Crystal & Symmetry & Case & Theory & Vacuum work function [eV] \\
\hline
Hf2Zr2CuAu & Cmmm & (100) surface & DFT-r2SCAN & 3.83 \\
zinc-blende RuC (110) surface & - & - & DFT-r2SCAN & 4.71 \\
CdAl3Sb4 (110) surface & I-42m & - & DFT-r2SCAN & 4.05 \\
ScPtCd (010) surface & Cmcm & - & DFT-r2SCAN & 3.63 \\
CuAuO2 (111) surface & P2_1/c & - & r2SCAN+U & 5.95 \\
NbGe2 & Fddd & (100) surface & DFT-r2SCAN & 4.55 \\
UW4C4 & I4/m & (120) surface & DFT-r2SCAN & 3.98 \\
Li2Rh2H3 (201) surface & Cmmm & - & DFT-r2SCAN & 4.12 \\
MnFe & Pm-3m & (110) surface & DFT-r2SCAN & 4.56 \\
K2Cu3Se3 & P63/mcm & (11-22) surface & r2SCAN+rVV10 & 3.34 \\
MgIn (110) surface & I4_1/a & - & DFT-r2SCAN & 3.93 \\
Nb4WSi3 & I4/mcm & (110) surface & DFT-r2SCAN & 4.52 \\
PtGe2 (011) surface & Pnnm & - & DFT-r2SCAN & 4.71 \\
Y3NiRh2 (11-20) surface & P-3m1 & ISPIN = 1 & DFT-r2SCAN & 3.44 \\
Y4NiRh2Pd & R-3m & (02-21) surface, no spin & DFT-PBEsol & 3.08 \\
CaLaPt (110) surface & P4/mmm & - & DFT-r2SCAN & 2.90 \\
Nb3Sb2Te5 (100) surface & I-43m & - & r2SCAN+rVV10 & 4.82 \\
Ta3SiC (130) surface & Cmcm & - & DFT-r2SCAN & 4.29 \\
IrSi2 & Fm-3m & (111) surface & DFT-r2SCAN & 5.09 \\
MnP-type NiGe (101) surface & - & ISPIN = 1 & DFT-r2SCAN & 4.94 \\
DyMgB4 & Cmmm & (201) surface & DFT-r2SCAN & 3.60 \\
Sc3Se4 & Pm-3m & (110) surface & r2SCAN+rVV10 & 3.78 \\
Sc2B2Se & R-3m & (01-15) surface & DFT-r2SCAN & 3.74 \\
ZrNb8 & P-31m & (11-20) surface & DFT-r2SCAN & 4.14 \\